Computed values

| Compound | Space group | System | Method | Remark | Result |
|---|---|---|---|---|---|
| Ca3PtAl3Sn2 | - | (10-10) film, about 12 Å thick (on the ordered crystal's own axes), with Sr for the outermost Ca | PBEsol | - | work function 2.86 eV |
| Mo2VSnS8 | Imm2 | - | LDA | - | net magnetic moment 0.06 μB per atom |
| tetragonal Na6S2O9 | I4/mmm | - | MS-B86bl | doubtful: the cell isn't fully relaxed | onset of strong absorption (10 per μm) 5.393 eV; reflectance at 589 nm 4.468 %; refractive index at 589 nm 1.536; extinction coefficient at 589 nm 0.000; refractive index at 193 nm 1.648; extinction coefficient at 193 nm 0.101 |
| trigonal W4Ti2CN5 | P3m1 | - | HSE12s | - | density of states within about 0.4 eV of the Fermi level 0.338 states/eV per atom |